DFT results

Ag3TaSSe3 in R3m, +2% biaxial strain in the (11-20) plane / HSE06 / calculated band gap: 2.42 eV
Y$_{2}$S$_{2}$Se in R-3m, #166, on the lattice of Bi2S2Se / HSE06+D3(BJ) / calculated smallest direct gap: 3.745 eV
Hg2SnGeAs3P in P1 / r2SCAN / volume: 26.2 Å³/atom
Br3F in Cmc21, at 4 GPa / HSE06+D3 / longest distance from Br to its first shell of neighbours: 2.678 Å / change in volume: -25.55 %
C$_{6}$H$_{8}$As$_{2}$ in P2$_{1}$/c, #14, at 8 GPa / HSE06+D3(BJ) / calculated smallest direct gap: 1.444 eV / hole mass (harmonic mean over directions): 0.355 m_e
Cu$_{3}$YLa$_{2}$O$_{6}$ in C2/m, #12, +3% biaxial strain in the (001) plane / PBEsol (remark: doubtful) / electron effective mass: 0.72 m_e
β-TiAl$_{2}$O$_{5}$, -1% uniaxial strain along [001] / r2SCAN / electron effective mass: 2.66 m_e
Ti$_{3}$ZnLi$_{2}$O$_{8}$ in P2$_{1}$3, #198, +0.8% biaxial strain in the (001) plane / PBEsol (remark: without LO-TO splitting) / highest zone-center phonon: 712 cm-1
cubic perovskite FeLaO$_{3}$ / TM / magnetic moment: 0.53 μB/atom [expt.: FeLaO3 (orthorhombic perovskite, Pnma): saturation moment per atom 0.0088 μB (single crystal, in a saturating field, weak ferromagnetic moment of canted antiferromagnet)]
Cd3Dy in I4/mmm, -2.4% uniaxial strain along [110] / PBEsol / density of states within about 0.4 eV of the Fermi level: 1.402 states/eV per atom / energy relative to the unstrained cell: -15.19 meV/atom / uniaxial stress, positive in tension: -0.890 GPa
ZnAuSr$_{2}$ in P2$_{1}$/m, #11 / PET-OMat-S (machine-learned potential) / bulk modulus: 29 GPa
Co$_{2}$YbO$_{4}$ in P2/m, #10 / PBEsol (remark: 4f moments left out) / magnetic moment: 0.00 μB/atom